First-principles data

Compound & Functional & Remark & Hole barrier [eV] \\
\hline
amorphous Sc0.7Ta0.3O1.8 on GaN & r2SCAN with hybrid band edges & a learned potential made the glass & 1.194 \\